Simulation summary

| Formula | Symmetry | Method | Remark | Highest-frequency Γ mode without LO–TO splitting [cm⁻¹] |
|---|---|---|---|---|
| BiP₃S₂Te₄ | R3m, rhombohedral | r²SCAN+D3(BJ) | without LO-TO splitting | 304 |